r2SCAN predicts that V3Ni20B6 (Fm-3m) (remark: the magnetic order is undecided) has a largest atomic moment of 0.25 μB, a magnetisation of 0.05 T and a size of the spin polarisation at Fermi level of 4 %.
DD-RSH-CAM with spin-orbit coupling gives BaBe2(BO3)2 (Fddd) a calculated band gap of 9.68 eV.